Simulation summary

Task: estimate the PBEsol result for Ba2SrPbSe4 (P2/m) (+0.75% biaxial strain in the (001) plane).
Answer: energy relative to the unstrained structure 0.707 meV atom⁻¹ and average in-plane stress (tensile positive) 0.470 GPa

Task: estimate the r2SCAN result for GaAl2N3 (Immm) ((010) in-plane biaxial strain of +0.75%).
Answer: energy relative to the unstrained structure 1.251 meV atom⁻¹ and average in-plane stress (tensile positive) 3.228 GPa

Task: estimate the Stillinger-Weber (force field) result for Zn4SSe2Te (I-42m) (-3% uniaxial strain along [001], other dimensions held).
Answer: energy relative to the unstrained structure 7.717 meV atom⁻¹ and stress along the uniaxial loading direction (positive for tension) -3.550 GPa

Q: What does PBEsol give for NaCl-type SnSe (under uniaxial strain of +1.2% in the [110] direction)?
A: The energy relative to the unstrained structure is 0.700 meV atom⁻¹ and the stress along the uniaxial loading direction (positive for tension) is 0.715 GPa.

Task: estimate the PET-OMat-S (machine-learned potential) result for TaPd2Al (P4/mmm) (+2% biaxial strain in the (001) plane, other dimensions held).
Answer: energy relative to the unstrained structure 14.17 meV atom⁻¹ and average in-plane stress (tensile positive) 6.997 GPa

Task: estimate the Stillinger-Weber (force field) result for Cd4SSe2Te (R3m) ((10-10) in-plane biaxial strain of -2%).
Answer: energy relative to the unstrained structure 7.404 meV atom⁻¹ and average in-plane stress (tensile positive) -2.132 GPa

Q: What does PET-OMAD-S (machine-learned potential) give for ZrTiPt2Si2 (P-4m2) ((001) in-plane biaxial strain of -3%)?
A: The energy relative to the unstrained structure is 22.75 meV atom⁻¹ and the average in-plane stress (tensile positive) is -7.104 GPa.

Task: estimate the r2SCAN+D4 result for In2C3N6 (C2/m) (under uniaxial strain of -3% in the [100] direction).
Answer: energy relative to the unstrained structure 2.486 meV atom⁻¹ and stress along the uniaxial loading direction (positive for tension) -2.311 GPa

Q: What does r2SCAN give for delafossite LaCuO2 (R-3m) (+1% uniaxial strain along [11-20])?
A: The energy relative to the unstrained structure is 0.666 meV atom⁻¹ and the stress along the uniaxial loading direction (positive for tension) is 1.179 GPa.

Q: What does r2SCAN give for Sc2RuPt (P4/mmm) ((100) plane strained biaxially by +3%, remaining dimensions unchanged)?
A: The energy relative to the unstrained structure is 32.05 meV atom⁻¹ and the average in-plane stress (tensile positive) is 9.686 GPa.

Task: estimate the rigid-ion Morse (force field) result for anatase-type ZrO2 ((110) plane strained biaxially by +2.4%, remaining dimensions unchanged).
Answer: energy relative to the unstrained structure 19.98 meV atom⁻¹ and average in-plane stress (tensile positive) 8.898 GPa

Q: What does LDA give for AgCuIn2Se4 (I-4) (+4.5% [001]/[100] shear strain)?
A: The energy relative to the unstrained structure is 4.243 meV atom⁻¹ and the shearing stress is 1.217 GPa.

Task: estimate the r2SCAN result for Mg2Cd3SSe4 (R3m) ((0001) in-plane biaxial strain of +0.75%).
Answer: energy relative to the unstrained structure 0.854 meV atom⁻¹ and average in-plane stress (tensile positive) 0.668 GPa

Q: What does PBEsol give for GaBP2 (R3m) ((10-10) plane strained biaxially by +1.5%, remaining dimensions unchanged)?
A: The energy relative to the unstrained structure is 5.926 meV atom⁻¹ and the average in-plane stress (tensile positive) is 4.159 GPa.

Q: What does r2SCAN give for K3RbGe2As4 (Cm) (under uniaxial strain of -2% in the [100] direction)?
A: The energy relative to the unstrained structure is 1.302 meV atom⁻¹ and the stress along the uniaxial loading direction (positive for tension) is -0.654 GPa.

Q: What does PBEsol give for MoN2 (P63/mmc) (under uniaxial strain of +2.4% in the [11-20] direction)?
A: The energy relative to the unstrained structure is 7.098 meV atom⁻¹ and the stress along the uniaxial loading direction (positive for tension) is 10.15 GPa.